Computed values

the reaction Ru(C6H6)(chd)* → Ru(C6H6)* + chd* on Al-terminated RuAl(100) precovered with 1.2 chd per nm² (1.61 nm² cell, chd: 1,3-cyclohexadiene) was studied in optB88-vdW//rev-vdW-DF2 (remark: the same calculation in rev-vdW-DF2 missed its lab check on clean surfaces' barriers; no saddle, and the path may rise further), where its energy of the proposed path's top above the adsorbed reactant equals 3.07 eV and its energy of the proposed path's top relative to the gas-phase reactant equals 2.13 eV. SiI4* → SiI3* + I* on Si/Ti-terminated Ti5Si3(0001) was studied in r²SCAN+rVV10//rev-vdW-DF2 (remark: the same calculation in rev-vdW-DF2 missed its lab check; run without spin, with rev-vdW-DF2's change with spin added; the program warned about an electronic state; an earlier saddle may be higher; it probably has a faster way to split; no saddle, and the path may rise further), where its energy of the proposed path's top above the adsorbed reactant equals 0.01 eV and its energy of the proposed path's top relative to the gas-phase reactant equals -2.17 eV. Within r²SCAN+rVV10//rev-vdW-DF2, the Al–EtCp bond-breaking step Al(CH3CH(CH2)CH3)2(EtCp)* → Al(CH3CH(CH2)CH3)2* + EtCp* on Al/Ir-terminated IrAl(110) (remark: the same calculation in rev-vdW-DF2 missed its lab check; an adsorbate's ring lies on the surface, and has nearly left its metal; no saddle was found on the path) is found to have an energy of the proposed path's top above the adsorbed reactant of 0.77 eV. Within rev-vdW-DF2, the reaction SiH4* → SiH3* + H* on Rh(111) precovered with 1.3 hfac per nm² (1.57 nm² cell, hfac: hexafluoroacetylacetonate) (remark: this method missed its lab check on clean surfaces' barriers; an adsorbed state may be short-lived; only a state on top of the layer, and a chemisorbed one may have been missed; it may split as it lands; no saddle, as the path falls straight to the products; further bonds break past the saddle) is found to have an energy of the proposed path's top above the adsorbed reactant of 0.00 eV. the reaction Al(N(CH3)2)2(acac)* → Al(N(CH3)2)2* + acac* on Al/Cu-terminated η2-CuAl(001) (axes b < c < a) (acac: acetylacetonate) was studied in r²SCAN+rVV10//rev-vdW-DF2 (remark: the same calculation in rev-vdW-DF2 missed its lab check; no saddle, and the path may rise further), where its energy of the proposed path's top above the adsorbed reactant equals 1.42 eV and its energy of the proposed path's top relative to the gas-phase reactant equals -1.96 eV. RuCl4* dissociation to RuCl3* + Cl* on the Ru/Si termination of CsCl-type RuSi(110), Si-precovered at 14.4 nm⁻² (0.97 nm² of surface per periodic cell) was studied in r²SCAN+rVV10//rev-vdW-DF2 (remark: the same calculation in rev-vdW-DF2 missed its lab check on clean surfaces' barriers; no saddle was found on the path; may be bound too weakly, as this method favours another spin; further bonds break past the saddle), where its energy of the proposed path's top above the adsorbed reactant equals 2.88 eV and its energy of the proposed path's top relative to the gas-phase reactant equals -1.29 eV. bond cleavage in AlCl3* yielding AlCl2* and Cl* on the Al/Co-terminated (110) facet of CoAl decorated with Co adatoms at 17.6 nm⁻² (0.91 nm² of surface per periodic cell) was studied in r²SCAN+rVV10//rev-vdW-DF2 (remark: the same calculation in rev-vdW-DF2 missed its lab check on clean surfaces' barriers; the energy of spin polarization is rev-vdW-DF2's; an adsorbed state may be short-lived; it may split as it lands; no saddle was found on the path; the slab's lower magnetic state isn't used; further bonds break past the saddle), where its energy of the proposed path's top above the adsorbed reactant equals 0.18 eV. the reaction Mo((CH3)3CN)(N(CH3)2)* → Mo(N(CH3)2)* + (CH3)3CN* on Mo/Si-terminated tetragonal MoSi2(110) was studied in optB88-vdW//rev-vdW-DF2 (remark: the same calculation in rev-vdW-DF2 missed its lab check; no saddle, and the path may rise further), where its energy of the proposed path's top above the adsorbed reactant equals 0.98 eV.